Crystal, Symmetry, Case, Method, Result
Hf2WTiC4, R3m, "(11-20) surface, 4.7 Å film", DFT-LDA, electron work function 3.88 eV
tetragonal Cd7Se5Te2, I-4m2, "neutral Te monovacancy (V_Te), 28-atom cell, from the pure elements", MACE-MPA-0 (machine-learned potential), E_f 2.32 eV
orthorhombic Zn2AuSrGe, Fmm2, -, MACE-MPA-0 (machine-learned potential), B0 63 GPa
orthorhombic MoYN3(100) surface, Ama2, 5.6 Å film, r2SCAN meta-GGA, calculated lowest direct band-gap energy E_dir 1.619 eV